First-principles data

compound  symmetry  method  result
CuNaAsO4  P21/c  DFT (r2SCAN)  As–O nearest-neighbor distance 1.67 Å; Cu–O nearest-neighbor distance 1.90 Å; Na–O nearest-neighbor distance 2.31 Å
WCs2Br4F2  I4/mmm  r2SCAN+U+rVV10  electron DOS effective mass 15 m_e; effective conduction band density of states (300 K) 1.4e+21 cm^-3; splitting between the lowest and second-lowest conduction bands 0.00 eV; valence-band hole effective mass 2.4 m_e; density of states effective mass of holes 5.4 m_e; effective density of states in the valence band at room temperature 3.1e+20 cm^-3